Computed values

r2SCAN run on hexagonal La2O3 (P-3m1), Ti on La's site, net spin 0 μB at charge -1 and 1 μB at charge -2 (remark: the spin is unsure) finished: mass-weighted displacement ΔQ between the charge states (-1/-2) = 2.67 amu^½ Å, largest displacement of an atom between the charge states (-1/-2) = 0.34 Å
HISS run on monoclinic ZrO2 (P21/c), Cd on Zr's site, net spin 2 μB at charge +2 and 1 μB at charge +1 (remark: the same atoms are lower as another defect) finished: mass-weighted displacement ΔQ between the charge states (+2/+1) = 3.03 amu^½ Å, largest displacement of an atom between the charge states (+2/+1) = 0.17 Å
HSE06 run on α-quartz silica, nearest-neighbor Li_{i}–C_{O} pair, spin-polarized, total moment 1 μB at charge state +2 and 2 μB at charge state +1, not the lowest-energy structure but a metastable one at charge state +2 (remark: one charge is never the lowest (negative U); it has rearranged away from the named sites; the pair isn't bound at some charges) finished: mass-weighted displacement ΔQ between the charge states (+2/+1) = 5.84 amu^½ Å, largest displacement of an atom between the charge states (+2/+1) = 1.76 Å
r2SCAN run on AlN (aluminum nitride), Cr_{Al} center, spin magnetic moments of 4 and 5 μB in charge states -1 and -2, respectively finished: mass-weighted displacement ΔQ between the charge states (-1/-2) = 1.64 amu^½ Å, largest displacement of an atom between the charge states (-1/-2) = 0.22 Å
HSE06 run on O_i point defect near the interface of a-HfO2 on a-Al2O3, 0.9 Å from interface 2 in a-Al2O3, bonded to 2 O for q = +2 and to 2 Al + 2 Hf for q = -2 (remark: one site in one model; a metastable level; its depth differs with its charge; this method missed its lab check; includes rebonding) finished: mass-weighted displacement ΔQ between the charge states (+2/+1) = 8.7 amu^½ Å
HSE06 run on monoclinic hafnium oxide (P2_1/c), nearest-neighbor V_{O}–N_{O} pair, on O bonded to 4 Hf at 2.20 Å on average and O bonded to 4 Hf at 2.20 Å on average, magnetization 0 μB per cell at charge -1 and 1 μB per cell at charge -2, not the lowest-energy form at charge -2 (remark: the pair isn't bound at some charges) finished: mass-weighted displacement ΔQ between the charge states (-1/-2) = 2.17 amu^½ Å, largest displacement of an atom between the charge states (-1/-2) = 0.11 Å
HSE06 run on C (Fd-3m), Be on C's site next to a vacancy of C, net spin 1 μB at charge +1 and 0 μB at charge 0 finished: mass-weighted displacement ΔQ between the charge states (+1/0) = 0.57 amu^½ Å, largest displacement of an atom between the charge states (+1/0) = 0.11 Å
HSE06 run on V_O near the interfaces of a Hf0.5Zr0.5O2/SiO2 bilayer on Si(001), 2.7 Å into the amorphous Hf0.5Zr0.5O2 from interface 2, the first interface of SiO2 with Hf0.5Zr0.5O2, at a site bonded to 1 Hf + 2 Zr (remark: one site in one model; includes a wider rearrangement of the stack; not converged with the cell's size; a lower structure may be missing; this method missed its lab check; includes rebonding) finished: mass-weighted displacement ΔQ between the charge states (+2/0) = 30.4 amu^½ Å
r2SCAN run on cubic BAs (F-43m), interstitial H, net spin 0 μB at charge +1 and 1 μB at charge 0 finished: mass-weighted displacement ΔQ between the charge states (+1/0) = 1.33 amu^½ Å, largest displacement of an atom between the charge states (+1/0) = 0.29 Å
r2SCAN run on monoclinic gallium oxide, nearest-neighbor V_{O}–S_{O} pair, 3-fold Ga-coordinated O site (mean distance 1.91 Å) and 4-fold Ga-coordinated O site (mean distance 2.01 Å), total magnetic moment 1 μB for q = +3 and 0 μB for q = +2 (remark: one charge is never the lowest (negative U); the same atoms are lower as another defect; the pair isn't bound at some charges; one charge would lose its carrier to a band) finished: mass-weighted displacement ΔQ between the charge states (+3/+2) = 2.43 amu^½ Å, largest displacement of an atom between the charge states (+3/+2) = 0.25 Å
DD-r2SCAN run on anatase TiO2 (I41/amd), Cr on Ti's site, net spin 1 μB at charge +1 and 2 μB at charge 0 finished: mass-weighted displacement ΔQ between the charge states (+1/0) = 2.57 amu^½ Å, largest displacement of an atom between the charge states (+1/0) = 0.23 Å
r2SCAN run on rutile SnO2 (P42/mnm), vanadium (V, which isn't a vacancy) on Sn's site, net spin 1 μB at charge 0 and 2 μB at charge -1 (remark: one charge would lose its carrier to a band) finished: mass-weighted displacement ΔQ between the charge states (0/-1) = 0.97 amu^½ Å, largest displacement of an atom between the charge states (0/-1) = 0.07 Å
DD-r2SCAN run on bixbyite indium oxide, nearest-neighbor V_{O}–N_{O} pair, spin-polarized, total moment 1 μB at charge state +2 and 0 μB at charge state +1, not the lowest-energy structure but a metastable one at charge state +1 (remark: one charge is never the lowest (negative U)) finished: mass-weighted displacement ΔQ between the charge states (+2/+1) = 3.37 amu^½ Å, largest displacement of an atom between the charge states (+2/+1) = 0.36 Å
DD-r2SCAN run on GaN (gallium nitride), nearest-neighbor V_{Ga}–Zn_{Ga} pair, spin-polarized, total moment 2 μB at charge state -2 and 1 μB at charge state -3, not the lowest-energy structure but a metastable one at charge state -3 (remark: the pair isn't bound at some charges) finished: mass-weighted displacement ΔQ between the charge states (-2/-3) = 1.70 amu^½ Å, largest displacement of an atom between the charge states (-2/-3) = 0.11 Å
r2SCAN run on theta-alumina, N_{O} center, 3-fold Al-coordinated O site, mean distance 1.79 Å, total magnetic moment 0 μB for q = +1 and 1 μB for q = 0 finished: mass-weighted displacement ΔQ between the charge states (+1/0) = 3.27 amu^½ Å, largest displacement of an atom between the charge states (+1/0) = 0.50 Å
HSE06 run on ZnSe (zinc selenide), Sn_{Zn} center, spin magnetic moments of 1 and 0 μB in charge states +1 and 0, respectively finished: mass-weighted displacement ΔQ between the charge states (+1/0) = 3.04 amu^½ Å, largest displacement of an atom between the charge states (+1/0) = 0.15 Å